First-principles data

[r2SCAN+rVV10 shifted to the HSE06 gap] orthorhombic CsHgPuSe3 (Cmcm): refractive index along the a axis at 589 nm = 2.91, n_b(589 nm) = 2.45, n_c(589 nm) = 2.86
[r2SCAN] cubic Ba3Rh4Zn4 (I-43m): ΔE_f = -0.42 eV atom⁻¹
[r2SCAN] orthorhombic LaZn4Ga2 (Cmmm): real dielectric function ε_1(633 nm) = -0.45, absorptive part ε_2 of the complex permittivity for 633 nm light = 33
[r2SCAN+U] trigonal KNaUBr6 (P-31c): hole eff. mass (ab plane) = 16 m0
[r2SCAN] rhombohedral Sr2Rh3Ga (R-3m): gallium electric field gradient (V_zz) = -7.81 ×10²¹ V/m², η of the EFG at Ga = 0.00, magnitude of e²qQ/h at the Ga site = 32.3 MHz, highest Ga NQR frequency = 16.1 MHz
[r2SCAN] LaCuSb (P-6m2): mean atomic volume = 24.9 Å^3/atom
[r2SCAN+rVV10] monoclinic Ba2CeCu2Te5 (C2/m): elastic constant C44 = 19.2 GPa, elastic constant C55 = 21.3 GPa, elastic constant C66 = 27.0 GPa, elastic constant C15 = -0.3 GPa, elastic constant C25 = -0.9 GPa, elastic constant C35 = -4.6 GPa
[r2SCAN+rVV10] CrSeS (P-6m2): elastic constant C11 = 137 GPa, elastic constant C12 = 37.3 GPa, elastic constant C13 = 13.6 GPa, elastic constant C33 = 36.4 GPa, elastic constant C44 = 8.4 GPa
[r2SCAN] orthorhombic LaAgAs2 (Pbcm): NN As–As separation = 2.51 Å, nearest-neighbour bond length d(Ag–As) = 2.77 Å, nearest-neighbour bond length d(La–As) = 3.08 Å
[r2SCAN] monoclinic La8AuAl2 (C2/m): aluminum electric field gradient (V_zz) = -1.15 ×10²¹ V/m², η of the EFG at Al = 0.50, magnitude of e²qQ/h at the Al site = 4.09 MHz, highest Al NQR frequency = 1.18 MHz
[r2SCAN+rVV10 shifted to the HSE06 gap] monoclinic MgGeI4 (C2/m): direct-transition absorption onset at α = 1 × 10⁴ cm⁻¹ = 3.05 eV, calculated optical absorption onset relative to E_g = 0.10 eV, direct-transition absorption onset at α = 10 × 10⁴ cm⁻¹ = 3.43 eV, 589 nm absorption coefficient due to k-conserving transitions = 0.00 per μm, maximum theoretical PV efficiency for a 0.5-micrometer-thick absorber (direct absorption only) = 4.0 %
[r2SCAN+U] hexagonal BaGa3Cr9O19 (P63mc): elastic constant C11 = 357 GPa, elastic constant C12 = 146 GPa, elastic constant C13 = 123 GPa, elastic constant C33 = 229 GPa, elastic constant C44 = 97.3 GPa